Computed values

Au3BaGa2 (space group #63) / r²SCAN / first-neighbor distance r(Au–Ga) 2.56 angstrom / first-neighbor distance r(Ba–Au) 3.46 angstrom
C2Hf4MgSn (space group #187) / r²SCAN / first-neighbor distance r(Hf–C) 2.27 angstrom / first-neighbor distance r(Hf–Sn) 3.07 angstrom / first-neighbor distance r(Mg–Hf) 3.27 angstrom
Fr2I6LiSm (space group #225) / r2SCAN+rVV10 / first-neighbor distance r(Li–I) 2.94 angstrom / first-neighbor distance r(Sm–I) 3.05 angstrom / first-neighbor distance r(Fr–I) 4.24 angstrom
NbO9RbS2 (space group #62) / r²SCAN / first-neighbor distance r(S–O) 1.43 angstrom / first-neighbor distance r(Nb–O) 1.69 angstrom / first-neighbor distance r(Rb–O) 2.77 angstrom
Zr2Ta3Fe (space group P63/mmc) / r²SCAN / first-neighbor distance r(Ta–Fe) 2.62 angstrom / first-neighbor distance r(Zr–Ta) 3.04 angstrom
CrCuMg14 (space group #187) / r²SCAN / first-neighbor distance r(Mg–Cu) 2.99 angstrom / smallest magnesium–magnesium separation d_min 3.02 angstrom / first-neighbor distance r(Mg–Cr) 3.09 angstrom
KMoNaO4 (space group #11) / r²SCAN / first-neighbor distance r(Mo–O) 1.76 angstrom / first-neighbor distance r(Na–O) 2.33 angstrom / first-neighbor distance r(K–O) 2.64 angstrom
As2BaCu2 (space group #129) / r²SCAN / first-neighbor distance r(Cu–As) 2.52 angstrom / first-neighbor distance r(Ba–Cu) 3.33 angstrom
Pd13Zn2 (space group P-1) / r²SCAN / first-neighbor distance r(Pd–Zn) 2.68 angstrom / smallest palladium–palladium separation d_min 2.69 angstrom
Cu2TiZn (space group #225) / r²SCAN / first-neighbor distance r(Cu–Zn) 2.57 angstrom / first-neighbor distance r(Ti–Cu) 2.57 angstrom
CaCu3F12Li4 (space group #204) / r2SCAN+U / first-neighbor distance r(Cu–F) 1.90 angstrom / first-neighbor distance r(Li–F) 1.96 angstrom / first-neighbor distance r(Ca–F) 2.58 angstrom
AtBaF5Pb2 (space group #129) / r²SCAN / first-neighbor distance r(Pb–F) 2.28 angstrom / first-neighbor distance r(Ba–F) 2.79 angstrom / first-neighbor distance r(Pb–At) 3.67 angstrom